Calculated properties

formula	symmetry	system	functional	remark	magnetization M [μ_B/atom]	experiment
VMnCo₄Ga₂	R3m	75% unlike-species pairs, R3m ordering	DFT-PBEsol	-	0.75	-
Fe3Pb	P63/mmc	on the lattice of Fe3Sn	DFT-r2SCAN	-	1.98	-
Fe₃Co₃Ni	I4mm	(110) plane strained biaxially by +2.4%	DFT-r2SCAN	-	2.07	-
Co2Pt	C2/m	spins parallel	DFT (LDA)	-	1.25	-
UIr2Ge2	I4/mmm	+1% biaxial strain in the (001) plane	v2-sregTM	not the ground state	0.51	-
ScTi₂VO₆	R3	100% unlike-species pairs, R3 ordering	mBEEF	-	0.40	-
Ni₃Mn₃Ga₂	Pmmm	lattice parameters set to Ni₃Zn₃Ga₂ values	DFT-PBEsol	-	1.26	-
MnPt₃Co₂	Pmm2	-	optB88-vdW	-	1.32	-
U₃O₈ (uranium(V,VI) oxide)	Cmmm	+2.25% biaxial strain parallel to (010), zero out-of-plane strain	HISS	-	0.18	-
Bi₂FeScO₆	P4/mmm	-	DFT-r2SCAN	doubtful	0.19	-
Rh₅Co₇	P3m1	-	DFT-r2SCAN	-	1.41	-
Fe4SnC2Se	P-6m2	on the lattice of V4SnC2Se	DFT-PBEsol	-	0.59	-
NpRh₂Ge₂	I4/mmm	-	BEEF-vdW	doubtful: the cell isn't fully relaxed	0.87	-
Lu2IrCo	P4/mmm	at 10 GPa	vdW-DF-cx	-	0.06	-
Fe3N	P6322	spins up-down-up-down	DFT-HSE06	-	0.00	Fe3N (P6322): saturation moment per atom 1.51 μB (average per Fe atom)
Cs₂MnF₄ (cesium tetrafluoromanganate(II))	I4/mmm	-	HISS	not the ground state	0.71	-